Computed values

half-Heusler SnPdZr, ε_biax = +2% in the (111) plane, all other strains zero; optB88-vdW; E(ε) − E(0) 14.24 meV atom⁻¹; avg. in-plane stress (+ = tension) 5.007 GPa
Al4In2P5As [P3m1]; B3PW91; calculated band gap 2.23 eV